First-principles data

wurtzite-structure AlN containing 16.7 at.% calcium and 16.7 at.% hafnium relative to total cations, (0001) film, equibiaxial strain +2%, one SQS realization (Al32Ca8Hf8N48), lowest unconstrained path found for polarization switching in 48 f.u. / HSE06 on r²SCAN+rVV10 geometries (remark: not checked against measurements) / switching barrier 39.6 meV per formula unit
polar orthorhombic (Pca21) HfO2 with Ti on 6.25% of the cation sites, (001) film, equibiaxial strain +2%, one SQS realization (Hf30Ti2O64), lowest unconstrained path found for polarization switching in 32 f.u. / r²SCAN+rVV10 (remark: not checked against measurements; the path passes a structure below both polar states; its saddle is one of uniform reversal) / switching barrier 7.6 meV per formula unit
Pca2₁ HfO2 with 3.12% Sc on cation sites and 1.56% H on anion sites, mechanically free, single SQS configuration Hf31ScO63H, uniform polarization flip, spacer layers turn polar and polar layers turn into spacers / r²SCAN (remark: not checked against measurements; another path to the same state is lower) / switching barrier 70.1 meV per formula unit
Hf0.5Zr0.5O2:Sr (Pca2₁, 3.12% cation-site substitution, 1.56% of O sites vacant for charge balance), (001) film with εxx = εyy = +1% in the film plane, one Zr16Hf15SrO63 SQS supercell, homogeneous reversal, former spacer layers carrying the polarization afterwards and former polar layers acting as spacers / LDA (remark: not checked against measurements) / switching barrier 39.5 meV per formula unit / energy of the reversed state relative to the start, with the dopants left in place 18.5 meV per formula unit / spontaneous polarization (half the charge switched along c) 49.2 μC/cm²
wurtzite AlN with B on 8.33% of the cation sites and Y on 8.33% of the cation sites, stress-free, one quasi-random Al40B4Y4N48 cell, lowest unconstrained path found for polarization reversal in 48 formula units / GGA-PBEsol (remark: not checked against measurements) / switching barrier 68.3 meV per formula unit
polar orthorhombic (Pca21) ZrO2 with Zn on 3.12% of the cation sites and compensating vacancies on 1.56% of the O sites, (111) film at 0% biaxial strain, one quasi-random Zr31ZnO63 cell, lowest unconstrained path found for polarization reversal in 32 formula units / HSE06 on r²SCAN+rVV10 geometries (remark: not checked against measurements) / switching barrier 24.8 meV per formula unit
wurtzite-structure ZnO containing 25 at.% lithium and 25 at.% gallium relative to total cations, σ = 0, Zn24Li12Ga12O48 SQS (one configuration), lowest path found for P reversal of 48 f.u., no constraint on the path / LDA (remark: not checked against measurements) / switching barrier 46.8 meV per formula unit
wurtzite GaN with Mg on 8.33% of the cation sites and Ti on 8.33% of the cation sites, (0001) film at -2% biaxial strain, one quasi-random Ga40Mg4Ti4N48 cell, uniform polarization reversal through the layered hexagonal structure / LDA (remark: not checked against measurements) / switching barrier 573.0 meV per formula unit / energy of the reversed state relative to the start, with the dopants left in place 3.2 meV per formula unit / spontaneous polarization (half the charge switched along c) 142.1 μC/cm²
wurtzite ZnO with Li on 25% of the cation sites and Al on 25% of the cation sites, stress-free, one quasi-random Zn24Li12Al12O48 cell, uniform polarization reversal through the layered hexagonal structure / HSE06 on r²SCAN+rVV10 geometries (remark: not checked against measurements) / switching barrier 72.6 meV per formula unit
wurtzite-structure ZnO containing 25 at.% lithium and 25 at.% indium relative to total cations, σ = 0, Zn24Li12In12O48 SQS (one configuration), lowest path found for P reversal of 48 f.u., no constraint on the path / HSE06 on r²SCAN+rVV10 geometries (remark: not checked against measurements) / switching barrier 27.6 meV per formula unit
HfO2:Sr (Pca2₁, 6.25% cation-site substitution, 3.12% of O sites vacant for charge balance), (111) layer under equibiaxial strain of +2%, one Hf30Sr2O62 special quasi-random cell, domain-wall-free switching through Pbcm with oxygen displaced across the cation layers / r²SCAN+rVV10 (remark: not checked against measurements; the polar phase is strongly distorted) / switching barrier 153.9 meV per formula unit / energy of the reversed state relative to the start, with the dopants left in place 3.6 meV per formula unit / spontaneous polarization (half the charge switched along c) 71.6 μC/cm² / spontaneous polarization (normal to the film) 40.3 μC/cm²
polar orthorhombic (Pca21) ZrO2 with Y on 9.38% of the cation sites and V on 9.38% of the cation sites, stress-free, one quasi-random Zr26Y3V3O64 cell, uniform polarization reversal with oxygen crossing the cation planes, through Pbcm / r²SCAN (remark: not checked against measurements; the polar phase is strongly distorted) / switching barrier 117.4 meV per formula unit / energy of the reversed state relative to the start, with the dopants left in place 9.9 meV per formula unit / spontaneous polarization (half the charge switched along c) 84.2 μC/cm²
wurtzite BeO doped with 33.3% Zn on the cation sites, σ = 0, Be32Zn16O48 SQS (one configuration), lowest path found for P reversal of 48 f.u., no constraint on the path / HSE06 on r²SCAN+rVV10 geometries (remark: not checked against measurements) / switching barrier 32.5 meV per formula unit
polar orthorhombic (Pca21) Hf0.5Zr0.5O2 with Zn on 3.12% of the cation sites and compensating vacancies on 1.56% of the O sites, (001) film at -2% biaxial strain, one quasi-random Zr16Hf15ZnO63 cell, uniform polarization reversal with oxygen crossing the cation planes, through Pbcm / r²SCAN+rVV10 (remark: not checked against measurements) / switching barrier 126.7 meV per formula unit / energy of the reversed state relative to the start, with the dopants left in place 1.0 meV per formula unit / spontaneous polarization (half the charge switched along c) 64.7 μC/cm²
polar orthorhombic (Pca21) HfO2 with Sc on 6.25% of the cation sites and compensating vacancies on 1.56% of the O sites, (111) film at -1% biaxial strain, one quasi-random Hf30Sc2O63 cell, uniform polarization reversal with oxygen crossing the cation planes, through Pbcm / GGA-PBEsol (remark: not checked against measurements) / switching barrier 160.6 meV per formula unit / energy of the reversed state relative to the start, with the dopants left in place 4.7 meV per formula unit / spontaneous polarization (half the charge switched along c) 66.5 μC/cm²
Pca21 HfO2 with N replacing 3.12% of the anions and F replacing 3.12% of the anions, homogeneous switching, Pca2_1 → Pbcm → Pca2_1 with O crossing the cation planes, stress-free Hf32O60N2F2 cell / r²SCAN (remark: not checked against measurements) / switching barrier 176.8 meV per formula unit / energy of the reversed state relative to the start, with the dopants left in place 11.8 meV per formula unit / spontaneous polarization (half the charge switched along c) 67.9 μC/cm²
Hf0.25Zr0.75O2:Ca (Pca2₁, 3.12% cation-site substitution, 1.56% of O sites vacant for charge balance), zero external stress, single Zr24Hf7CaO63 SQS cell, concerted ferroelectric switching via tetragonal geometry / HSE06 on r²SCAN+rVV10 geometries (remark: not checked against measurements) / switching barrier 36.6 meV per formula unit
HfO2:Sc (Pca2₁, 12.5% cation-site substitution, 3.12% of O sites vacant for charge balance), (001) film, -2% biaxial strain, Hf28Sc4O62 SQS cell, homogeneous polarization switching via the tetragonal phase / r²SCAN (remark: not checked against measurements; the tetragonal structure is distorted) / switching barrier 56.4 meV per formula unit / energy of the reversed state relative to the start, with the dopants left in place 24.4 meV per formula unit / spontaneous polarization (half the charge switched along c) 45.8 μC/cm²
polar orthorhombic (Pca21) HfO2 with Be on 3.12% of the cation sites and compensating vacancies on 1.56% of the O sites, (001) film at +2% biaxial strain, one quasi-random Hf31BeO63 cell, lowest unconstrained path found for polarization reversal in 32 formula units / HSE06 on r²SCAN+rVV10 geometries (remark: not checked against measurements; the path passes a structure below both polar states) / switching barrier 15.5 meV per formula unit
HfO2:La (Pca2₁, 6.25% cation-site substitution, 1.56% of O sites vacant for charge balance), (001) film, -1% biaxial strain, Hf30La2O63 SQS cell, homogeneous polarization switching via the tetragonal phase / r²SCAN (remark: not checked against measurements; the tetragonal structure is distorted) / switching barrier 75.0 meV per formula unit / energy of the reversed state relative to the start, with the dopants left in place 48.1 meV per formula unit / spontaneous polarization (half the charge switched along c) 48.7 μC/cm²
polar orthorhombic (Pca21) HfO2 with Gd on 6.25% of the cation sites and compensating vacancies on 1.56% of the O sites, (001) film at 0% biaxial strain, one quasi-random Hf30Gd2O63 cell, uniform polarization reversal with oxygen crossing the cation planes, through Pbcm / r²SCAN+rVV10 (remark: not checked against measurements) / switching barrier 161.9 meV per formula unit / energy of the reversed state relative to the start, with the dopants left in place 3.8 meV per formula unit / spontaneous polarization (half the charge switched along c) 67.0 μC/cm²
HfO2:(Al,Mo) in the polar Pca2₁ phase, on 12.5% and 6.25% of cation sites respectively, stress-free, one Hf26Al4Mo2O64 SQS, homogeneous ferroelectric reversal, oxygen shifting across the cation planes via the Pbcm phase / LDA (remark: not checked against measurements) / switching barrier 154.6 meV per formula unit / energy of the reversed state relative to the start, with the dopants left in place -2.1 meV per formula unit / spontaneous polarization (half the charge switched along c) 77.8 μC/cm²
polar orthorhombic (Pca21) Hf0.5Zr0.5O2 with Sn on 6.25% of the cation sites, (111) film, +2% biaxial strain, Hf15Zr15Sn2O64 SQS cell, homogeneous polarization switching via the tetragonal phase / r²SCAN+rVV10 (remark: not checked against measurements) / switching barrier 47.8 meV per formula unit / energy of the reversed state relative to the start, with the dopants left in place 4.5 meV per formula unit / spontaneous polarization (half the charge switched along c) 45.0 μC/cm² / spontaneous polarization (normal to the film) 25.7 μC/cm²
HfO2:Al (Pca2₁, 12.5% cation-site substitution, 3.12% of O sites vacant for charge balance), (111) layer under equibiaxial strain of -2%, one Hf28Al4O62 special quasi-random cell, domain-wall-free switching through Pbcm with oxygen displaced across the cation layers / HSE06 on r²SCAN+rVV10 geometries (remark: not checked against measurements; a more distorted form of the stress-free polar phase is lower) / switching barrier 175.1 meV per formula unit